DFT results

the coincidence interface of tetragonal MoSi2(110) with Ru(0001), matched at 7:19 surface cells, rotated by 4.2°, Ru strained by 1.6% and 1.3% / RPBE (remark: not checked against measurements; an idealized interface) / Wcl inside MoSi2 (interfacial MoSi2 layer stays attached): 3.24 J/m²